{"formula": "4H-carborundum", "case": "platinum-for-silicon substitution, 4H polytype, charge +1, spin 1/2, on the hexagonal site of Si, about Cs symmetry, nucleus: Pt with 4 C at 2.01 to 2.07 Å, part of the defect and with the most spin", "xc": "DFT-HSE06", "remark": "transition-metal guests' couplings missed their lab check; the orbital term is left out, and may be large", "axial ¹⁹⁵Pt hyperfine coupling b (A∥ = a + 2b) [MHz]": 347}
{"formula": "hexagonal gallium mononitride", "case": "platinum-for-gallium substitution, charge +2, spin 1/2, about Cs symmetry, nucleus: Pt with 4 N at 1.96 to 1.98 Å, part of the defect and with the most spin", "xc": "DD-PBE0 on HSE06 geometries", "remark": "transition-metal guests' couplings missed their lab check; the orbital term is left out, and may be large", "axial ¹⁹⁵Pt hyperfine coupling b (A∥ = a + 2b) [MHz]": 265}
{"formula": "zinc-blende gallium monoarsenide", "sg": "No. 216", "case": "platinum-for-gallium substitution, charge -2, spin 1/2, about Cs symmetry, nucleus: Pt with 4 As at 2.41 to 2.42 Å, part of the defect and with the most spin", "xc": "DD-PBE0 on HSE06 geometries", "remark": "transition-metal guests' couplings missed their lab check; the orbital term is left out, and may be large", "axial ¹⁹⁵Pt hyperfine coupling b (A∥ = a + 2b) [MHz]": 213}
{"formula": "elemental silicon-I", "case": "platinum on a lattice site adjacent to antimony on a lattice site, charge 0, spin 1/2, about Cs symmetry, nucleus: Pt with 3 Si at 2.30 to 2.33 Å and 1 Sb at 2.55 Å, part of the defect and with the most spin", "xc": "DD-PBE0 on HSE06 geometries", "remark": "transition-metal guests' couplings missed their lab check; the orbital term is left out, and may be large", "axial ¹⁹⁵Pt hyperfine coupling b (A∥ = a + 2b) [MHz]": 271}